DFT results

1. rhombohedral barium strontium oxide (BaSrO2) (R-3m): the study of doping limits (r2SCAN, against HSE06's band edges) n-type doping limit below the conduction-band bottom -0.29 eV, p-type doping limit above the valence-band top 0.43 eV